Q: What does PBEsol give for N5Nb3V2 (Amm2, #38)?
A: The mean atomic volume is 9.8 Å3/atom.

Q: What does PBEsol give for F6NaTlZn2 (Pmm2, #25)?
A: The m_e* is 0.62 m_e.

Q: What does PBEsol give for BaO6PbTi2 (Fm-3m, #225)?
A: The computed E_gap is 1.84 eV.

Q: What does PBE give for Cu5In3O4 (C2/m, #12)?
A: The ΔE_f is -0.41 eV atom⁻¹.

Task: estimate the LDA result for Nb2O8TiV (Cm, #8).
Answer: minimum first-shell distance around Ti 1.758 Å and longest center-to-vertex distance in the Ti coordination polyhedron 2.285 Å

Task: estimate the LDA result for Al4Se3S (P3m1).
Answer: m_e* 0.47 m_e

Q: What does PBE give for ordered InP0.5As0.5 (P-4m2, #115) (remark: doubtful)?
A: The G_H is 25.19 GPa, the Young's modulus E in the Hill approximation is 65.33 GPa, the elastic stiffness c11 is 91.59 GPa, the elastic stiffness c12 is 28.00 GPa, the elastic stiffness c13 is 41.78 GPa and the elastic stiffness c33 is 76.43 GPa.

Q: What does PBEsol give for cubic F2Hg (under 10 GPa)?
A: The cell length a is 5.403 Å, the theoretical density is 10.05 g/cm^3, the average nearest-neighbor distance is 2.340 Å, the minimum first-shell distance around F is 2.340 Å, the longest center-to-vertex distance in the F coordination polyhedron is 2.340 Å and the (V − V_0)/V_0 is -7.640 %.
Experiment gives F2Hg (fluorite type, Fm-3m) at ambient pressure a = 5.54 Å.

Q: What does HSE06@PBE give for Cl4Zr (P2/c, #13) (-3.6% (001) biaxial strain)?
A: The computed E_gap is 5.13 eV.

Task: estimate the PET-OMat-S (machine-learned potential) result for Hf6O (P-31c, #163) (+2% (0001) biaxial strain).
Answer: E_strain 10.87 meV/atom and avg. in-plane stress (+ = tension) 4.183 GPa

Q: What does PBEsol give for anatase TiO2 (I41/amd) (+1.5% biaxial strain in the (001) plane)?
A: The cell length a is 3.830 Å, the c-axis lattice parameter is 9.360 Å, the theoretical density is 3.864 g/cm^3, the average nearest-neighbor distance is 1.951 Å, the minimum first-shell distance around O is 1.951 Å and the longest center-to-vertex distance in the O coordination polyhedron is 1.968 Å.
Experiment gives unstrained TiO2 (anatase, I41/amd) a = 3.784, c = 9.507 Å and a density of 3.9 g/cm³.

Task: estimate the PBEsol result for β-N4Si3 (P63/m, #176).
Answer: harmonic average of the effective mass of holes over crystal directions 0.969 m_e